According to DFT-PBEsol, IrSr3LiO6 (R-3c) has a net moment of 0.2 μB per atom. At the hybrid DFT (HSE06) level, manganese monotelluride (MnTe) (Fm-3m) shows a net moment of 2.5 μB per atom. At the r2SCAN+rVV10 level, ReMo2S6 (P3m1) (at p = 1.5 GPa) (remark: doubtful) shows a net moment of 0.1 μB per atom. According to DFT-PBEsol, Fe4Ba2P3Br3 (Amm2) has a net moment of 0.9 μB per atom. According to PBE+U, cobalt(II) metaphosphate (CoP2O6) (P42/mnm) has a net moment of 0.3 μB per atom. At the PBE+U level, Fe2K4O5 (P21/c) shows a net moment of 0.0 μB per atom. At the DFT-PBEsol level, a sheet of HfVSe2Te2 (-2% uniaxial strain along a shortest lattice vector) shows a net moment of 0.2 μB per atom. According to PBE+U, NiMg3P2O9 (C2/m) has a net moment of 0.1 μB per atom. According to DFT-PBEsol, RuTiBa2O6 (P4/mmm) has a net moment of 0.1 μB per atom. According to DFT-PBE, Mn3Ba2As2O2 (I4/mmm) (remark: not the ground state) has a net moment of 0.8 μB per atom. According to DFT-PBEsol, Cu2FeWSb2 (P4mm) (+4.5% uniaxial strain parallel to [110]) has a net moment of 0.0 μB per atom. According to DFT-PBEsol, NiCo3Fe4 (Pmm2) (under biaxial strain of +1% in the (010) plane) has a net moment of 1.9 μB per atom. At the DFT-PBE level, TiTa8AlC6 (P-6m2) (-3% uniaxial strain along [11-20], other dimensions held) (remark: doubtful: the cells may differ in a second way, such as a distortion that only some of them made, so their differences needn't come from the stated change) shows a net moment of 0.0 μB per atom. At the revPBE level, a sheet of VZrSe4 (+1.2% biaxial strain in its plane) shows a net moment of 0.2 μB per atom. At the DFT (LDA) level, BaSrRu2O6 (P4/mmm) shows a net moment of 0.3 μB per atom. According to DFT (LDA), IrRu (Pm-3m) (using the RuAl cell parameters) has a net moment of 0.0 μB per atom.